Calculations on the (001) surface of La2Au (Pnma) (9.4 Å film) with SG4 yield a calculated band gap of 0.00 eV. With r²SCAN, we obtain for MgAu8Al2 (C2/m) a density of states within about 0.4 eV of the Fermi level of 0.230 states/eV per atom. With GGA-PBEsol, we obtain for a (1 1 1)-oriented surface of Rh$_3$Ni (Pm$\bar{3}$m, #221) (d$_{slab}$ = 6.4 Å) a density of states within about 0.2 eV of the Fermi level of 1.583 states/eV per atom, a spin polarisation near the Fermi level of -18.83 % and a largest spin moment on one atom of 0.974 μB. With HSE06, we obtain for a neutral Na monovacancy (V$_{Na}$) in Na$_3$Ba$_3$PBi$_2$ (P31m, #157) (supercell of 27 atoms) a calculated widest gap near the Fermi level of 1.090 eV and a calculated gap between filled and empty levels of 0.000 eV. With GGA-PBEsol, we obtain for neutral antisite Ti on the Zn sublattice (Ti$_{Zn}$) in Ti$_2$Ni$_9$Zn (P4/mmm, #123) (48-atom cell, chemical potentials of the pure elements) a defect formation energy of -1.53 eV. Calculations on Nb$_2$IrCo$_3$ (P6$_3$/mmc, #194) with r2SCAN+rVV10 yield an energy of formation of -0.16 eV/atom. Calculations on a neutral B interstitial in Hf3C2Sn (P63/mmc) (36-atom cell, from the pure elements) with GGA-PBEsol yield a defect formation energy of 2.82 eV. With GGA-PBEsol, we obtain for a (100)-oriented film of LaPtRhGe$_2$ (slab thickness of about 8 Å, indexed in the ordered cell, Pt atoms nearest the surface replaced with Ni) a mean distance to the nearest neighbour of 2.541 Å, a height between the outermost atoms of 6.709 Å and a distance from a replaced site to the nearest atom of the rest of the film of 2.314 Å. With r2SCAN+rVV10, we obtain for a neutral native P interstitial (P$_{i}$) in CsK$_2$ScP$_2$O$_8$ (P$\bar{3}$m1, #164) (supercell of 28 atoms) a net spin moment of the cell of 1 μB and a largest spin moment on one atom of 0.181 μB. With rSCAN, we obtain for Tl$_2$InN$_3$O$_6$ (C2, #5) a mean electron mass of 1.06 m_e. With HSE06, we obtain for Ga$_2$Mg$_3$Bi$_3$ (Fmmm, #69) (remark: doubtful) a density of states within about 0.4 eV of the Fermi level of 0.385 states/eV per atom. Calculations on the (001) surface of Ti2Mo (I4/mmm) (4.7 Å film) with LDA yield a work function of 3.73 eV. Calculations on a (10$\bar{1}$0)-oriented film of MnNi$_5$ (~7 Å slab cut parallel to {11-20} of the hexagonal parent structure, with Pd occupying the outermost Ni sites) with HISS yield a density of states within about 0.2 eV of the Fermi level of 0.186 states/eV per atom, a spin polarisation near the Fermi level of 9.54 % and a largest spin moment on one atom of 4.237 μB. With GGA-PBEsol, we obtain for a (0 0 1)-oriented surface of LaRhGe (C2/m, #12) (d$_{slab}$ = 5.2 Å) a density of states within about 0.2 eV of the Fermi level of 0.848 states/eV per atom. Calculations on the (11-20) surface of TiNbMo (P3m1) (4.5 Å film) with HSE06 yield a work function of 4.46 eV. With r²SCAN, we obtain for a (10$\bar{1}$1)-oriented surface of tin sesquiselenide (Sn$_2$Se$_3$) (R$\bar{3}$c, #167) (d$_{slab}$ = 8.7 Å) a work function of 5.18 eV.